{"compound": "wadsleyite (Mg2SiO4)", "method": "r2SCAN", "formation energy [eV per atom]": -3.04, "lab value": "formation enthalpy -2142 kJ/mol (β, 298 K, assessed from calorimetry and phase equilibria)"}
{"compound": "AuInSiTe4", "space_group": "I-4", "method": "r2SCAN", "formation energy [eV per atom]": -0.21}
{"compound": "MgTi3N4 (magnesium titanium nitride)", "space_group": "Cmmm", "method": "r²SCAN, from the optical spectrum", "plasma energy of the free electrons [eV]": 5.10}
{"compound": "AlSbO4", "space_group": "I4_1md", "system": "temperature: 300", "method": "Boltzmann equation in r²SCAN", "mean lattice thermal conductivity at 300 K by the Boltzmann equation in r2SCAN [W/(m K)]": 29.50, "lattice thermal conductivity in its worst direction at 300 K by the Boltzmann equation in r2SCAN [W/(m K)]": 28.42, "ratio of the best direction's lattice thermal conductivity to the worst's at 300 K by the Boltzmann equation in r2SCAN": 1.11, "mean width of the phonons, as a share of their frequency, at 300 K by the Boltzmann equation in r2SCAN [%]": 0.74, "share of the lattice thermal conductivity that is tunnelling between modes at 300 K by the Boltzmann equation in r2SCAN [%]": 1.75}
{"compound": "W2ReC3", "space_group": "P-62c", "method": "r2SCAN", "magnetic moment [μB per atom]": 0.00}
{"compound": "GaO (gallium oxide)", "space_group": "Pbca", "system": "carriers: electrons", "method": "PBEsol, with the gap widened to HSE06's", "electronic permittivity with the gap widened to HSE06's": 4.1, "static permittivity with the gap widened to HSE06's": 8.7}
{"compound": "NaAg3Ti2Se6 (sodium silver titanium selenide)", "space_group": "P1", "method": "r²SCAN+rVV10", "magnetic moment [μB per atom]": 0.00}
{"compound": "Pd2Si (palladium silicide)", "space_group": "Pnma", "method": "r2SCAN", "magnetic moment [μB per atom]": 0.00}
{"compound": "Mg3Sn6As8", "space_group": "P4332", "method": "r²SCAN+rVV10", "magnetic moment [μB per atom]": 0.00}
{"compound": "In4Ge(PF6)4BrF", "space_group": "P1", "method": "r2SCAN", "shear modulus [GPa]": 4, "Young's modulus [GPa]": 11}
{"compound": "YBiTe3 (yttrium bismuth telluride)", "space_group": "Fddd", "system": "temperature: 600, bands: hse06, carriers: holes, doping: 19", "method": "phonons at Γ and the response to a field (r²SCAN)", "static permittivity, as AMSET was given it": 26.7, "polar phonon's effective energy [meV]": 17}
{"compound": "In8Te12S3", "space_group": "C2/c", "method": "HSE06", "calculated least direct gap [eV]": 1.64, "calculated band gap with spin-orbit coupling [eV]": 1.55}
{"compound": "Cd2GeSiAs4", "space_group": "I-4", "method": "HSE06+D3", "calculated band gap [eV]": 1.22}
{"compound": "PdRe2O8 (palladium rhenium oxide)", "space_group": "P-4", "method": "vdW-DF3-opt2", "formation energy [eV per atom]": -1.41}
{"compound": "Pd-Ag-Zn compound Pd2Ag11Zn7", "space_group": "P4/mmm", "system": "(115) surface plane", "method": "PBEsol", "surface energy [J/m²]": 1.08}
{"compound": "Tl3PbNbO5 (thallium lead niobium oxide)", "space_group": "Cm", "method": "HSE06, of the electrons alone, at long wavelengths", "birefringence": 0.082, "refractive index": 2.565}